Simulation summary

S_Rh at the Σ3 (112)[1-10] STGB in CsCl-type RhAl, solute on the most highly compressed Rh site, 0.87 nm² of boundary per solute atom | r²SCAN (remark: not checked against measurements) | segregation energy relative to a substitutional site in bulk RhAl (negative = favorable segregation): -0.77 eV